DFT results

Q: What does PBEsol give for tetragonal Ti2WCu (space group P4/mmm, No. 123)?
A: The mean density of states in a window of roughly ±0.4 eV centred on EF is 0.978 states/eV per atom.

Q: What does PBEsol give for orthorhombic BaSrO2 (space group Cmmm, No. 65) (remark: doubtful: the cell and its end members may not have kept one structure)?
A: The mixing energy relative to BaO and SrO in the P42/mnm structure is 5.064 meV atom⁻¹.

Task: estimate the rev-vdW-DF2 result for Te_Se[0] in tetragonal Ca2SeTe (space group P4/mmm, No. 123) (32-atom cell).
Answer: computed largest gap near EF 1.629 eV and computed E_LUMO − E_HOMO 1.629 eV

Q: What does PBEsol give for a neutral Ti vacancy (3-fold site) in Ti2MoC2Si (space group P-6m2) (48-atom cell, from the pure elements)?
A: The formation energy is 5.45 eV.

Q: What does HSE06 give for In_Ga (5-fold site) in orthorhombic Ca2CuGa3Al4 (space group C222, No. 21) (1 in 9)?
A: The substitution energy is 0.55 eV.

Q: What does HSE06 give for SnGeTe2 (space group Cmcm) (remark: doubtful: it includes the strain energy of another functional's geometry)?
A: The mixing energy relative to GeTe and SnTe in the I4/mmm structure is 10.76 meV atom⁻¹.

Task: estimate the r2SCAN+D4 result for V_P[0] (site 3 of 4) in triclinic InGa6P7 (space group P1, No. 1) (28-atom cell) (remark: doubtful: the moment doesn't fit the electron count, so bands are partly filled on this k-mesh).
Answer: M_tot per cell 0.667 Bohr magnetons and largest single-site spin moment (m_max) 0.088 Bohr magnetons

Q: What does HSE12 give for a (10-10)-oriented hexagonal Mg3Sc3Pd2Au surface (space group P-62m, No. 189) (12.4 Å film)?
A: The computed energy gap is 0.00 eV.

Task: estimate the r2SCAN result for Sc_Hf in tetragonal HfCo4Ga3 (space group P4/mmm, No. 123) (1 in 4).
Answer: mean density of states in a window of roughly ±0.4 eV centred on EF 0.596 states/eV per atom

Task: estimate the B1WC result for Ga6Al4As5P3Sb2 (space group C2).
Answer: computed energy gap 1.44 eV

Q: What does MACE-MPA-0 (machine-learned potential) give for orthorhombic VCr2Fe6 (space group Immm, No. 71)?
A: The Debye temperature from elastic constants is 476.8 K.

Q: What does HSE06 give for Ni_Ir (site 3 of 3) in monoclinic RuIr3 (space group C2/m, No. 12) (1 in 24)?
A: The mean density of states in a window of roughly ±0.4 eV centred on EF is 0.687 states/eV per atom.